Simulation summary

hexagonal La₂AuAgSi₂ (lanthanum gold silver silicide) in P-6m2, hexagonal | SevenNet-0 (machine-learned potential) | lowest optical phonon frequency at Γ (imaginary shown as negative): 62.48 cm⁻¹
CdHfN2 in I41/amd | PET-MAD-S 1.6 (machine-learned potential) | lowest optical phonon frequency at Γ (imaginary shown as negative): -43.27 cm⁻¹